Ni2CuZn3 in P4/mmm by PET-OMat-S (machine-learned potential) → average volume per atom 12 A^3/atom
ordered Cd0.5Zn0.5Te in P3m1 by DFT-PBEsol (remark: without LO-TO splitting) → ω_max(Γ) 175 cm⁻¹